Calculated properties

| compound | space group | method | remark | ΔH_mix relative to Nb₄N₃ (I4/mmm) and Nb₄C₃ (I4/mmm) [meV atom⁻¹] |
|---|---|---|---|---|
| Nb₈C₅N | #65 | PW91 | doubtful: it includes the strain energy of another functional's geometry | 3.179 |